Simulation summary

We ran r2SCAN on r2SCAN+rVV10 geometries on a free-standing (0001) film of 7 cation layers cut from α (corundum, R-3c) Al2O3 (indexed on a 4.8 × 4.8 × 13.0 Å cell, 2×2 cell, bare, doped with 1 La for Al per 78 Å² cell, dopants in the outermost cation layer) (remark: the same calculation in r2SCAN+rVV10 missed its lab check) and found that its La segregation energy with respect to the middle of the slab (negative values favour segregation) is -4.903 eV per La.

When a free-standing (001) film of 6 cation layers cut from monoclinic (P21/c) ZrO2 (2×1 cell, bare, doped with 1 La for Zr and 1 F for O per 54 Å² cell, dopants in the second cation layer) is calculated with r2SCAN+rVV10 (remark: this method missed its lab check), the La segregation energy with respect to the middle of the slab (negative values favour segregation) is -0.370 eV per La.